DFT results

clean (100) surface of silicon with p(2×2) ordering of buckled dimers, Si atom (in C6H15O3Si; bonded to H and 3 O) of reacted Si(OEt)4 (split into C6H15O3Si (on Si) and C2H5O (on Si)), adsorption density 0.85 nm⁻²
functional: PBEsol ΔSCF on r2SCAN+rVV10 geometries
remark: not checked against measurements; other products may be lower
core-level Si 2p3/2 binding-energy shift (relative to Si bonded to 4 O in gaseous Si(OEt)4): 0.55 eV

amorphous InGaZnO4 surface with OH at an areal density of 6.9 nm⁻², Si atom (in Cl4HOSi2; bonded to O, Cl and Si, and to O of the surface) of the adsorbed product of the step O-Si(SiCl3)Cl2* + H2O → O-Si(SiCl3)Cl(OH)* + HCl (earlier: Si2Cl6 binds at O-H and loses Cl as HCl; SiCl3 = trichlorosilyl), adsorption density 0.86 nm⁻²
functional: HSE06 ΔSCF on r2SCAN+rVV10 geometries
remark: not checked against measurements; one small patch, and a learned potential made the glass; the surface is metastable, as it has a lower form; the product may have lower forms
core-level Si 2p3/2 binding-energy shift (relative to Si bonded to 3 Cl and Si in gaseous Si2Cl6): -2.39 eV